Calculated properties

spinel mercury chromium sulfide / OFR2 / formation energy from the elements: -0.72 eV/atom
SnBaS2 (P21/c) / HSE06 hybrid DFT / formation energy from the elements: -1.42 eV/atom
chalcocyanite (copper(II) sulfate) / HSEsol / formation energy from the elements: -1.29 eV/atom; vs experiment: formation enthalpy = -184.36 kcal/mol (chalcocyanite)
γ-silver(I) tungstate (Fd-3m) / r2SCAN meta-GGA / formation energy from the elements: -1.40 eV/atom; vs experiment: Ag2WO4 (phase not stated): formation enthalpy = -1.37 eV/atom (298 K)
hexagonal praseodymium(III) oxide / revTPSS / formation energy from the elements: -3.32 eV/atom; vs experiment: formation enthalpy = -432.5 kcal/mol, or -3.751 eV/atom (hexagonal, 298 K)
V2C (Pbcn) / LAK / formation energy from the elements: -0.47 eV/atom; vs experiment: V2C (phase not stated): formation enthalpy = -146 kJ/mol (298 K)
α-dysprosium(III) sulfide / GGA-PBE / formation energy from the elements: -2.08 eV/atom
ZnYCsSe3 (Cmcm) / vdW-DF3-opt2 / formation energy from the elements: -1.46 eV/atom